formula & symmetry & method & result \\
\hline
Co1 Cs4 O5 Rb2 Zn1 & #8 & r²SCAN+U & theoretical lowest direct bandgap 1.99 eV \\
Ac1 Br2 I1 & #63 & HSE06 & theoretical lowest direct bandgap 4.01 eV; theoretical SOC-corrected band gap 3.55 eV; theoretical min. direct gap (incl. SOC) 3.91 eV \\
potassium tetrafluoromanganate(III) & #14 & r²SCAN+U & theoretical lowest direct bandgap 2.06 eV \\
Al3 Fe2 H2 K1 O12 Si2 & #1 & HSE06 & theoretical lowest direct bandgap 3.80 eV \\
Cd4 Ge5 H1 Li1 O15 & #2 & HSE06 & theoretical lowest direct bandgap 3.73 eV; theoretical SOC-corrected band gap 3.67 eV \\
Cl1 F6 P1 Tl2 & #166 & r2SCAN & theoretical lowest direct bandgap 4.20 eV; theoretical SOC-corrected band gap 3.74 eV \\
Ca3 Ga1 N3 & #176 & HSE06 & theoretical lowest direct bandgap 2.14 eV; theoretical SOC-corrected band gap 1.86 eV \\
C20H24CdCl2N4O10 & P-1 & HSE06 & theoretical lowest direct bandgap 2.79 eV; theoretical SOC-corrected band gap 2.74 eV \\